Calculated properties

Q: What does r²SCAN give for Ge at infinite dilution in W-Mo compound WMo (space group Cmmm)?
A: The solution enthalpy ΔH_sol of germanium is 0.54 eV, the E_sol(Ge) at the solubility limit is 1.15 eV, the Ge impurity relaxation volume Ω_rel is -1.5 Å^3 and the E_bind(Ge–vac) is 0.59 eV.